{"compound": "gaseous AlCl2(OtBu)", "method": "PBE0-D3(BJ)", "closest Al-Cl separation between the central atom and its ligands [angstrom]": 2.073, "longest Al-Cl bond length, centre to ligand [angstrom]": 2.083, "R(Al-O), central atom-ligand [angstrom]": 1.661, "IAO atomic charge at the Al centre [e]": 1.17, "Q_Bader of the central Al [e]": 2.45}
{"compound": "gaseous AlCl2(OiPr)", "method": "PBE0-D3(BJ)", "closest Al-Cl separation between the central atom and its ligands [angstrom]": 2.073, "longest Al-Cl bond length, centre to ligand [angstrom]": 2.083, "R(Al-O), central atom-ligand [angstrom]": 1.663, "IAO atomic charge at the Al centre [e]": 1.18, "Q_Bader of the central Al [e]": 2.45}